First-principles data

Calculations on a (001) slab of CaNiGa$_2$ in Cmcm, no. 63 (slab thickness = 6.9 Å) with r2SCAN+rVV10 yield a WF of 4.05 eV.

Calculations on Na2Li2IrO4 in C2/m with DFT (LDA) (remark: doubtful: it includes the strain energy of another functional's geometry) yield an enthalpy of formation of -1.73 eV/atom.